With ωB97X-D3(BJ), we obtain for gaseous MnH⁻ (sextet, anion of: manganese monohydride) a Mn-H distance of 1.803 Å.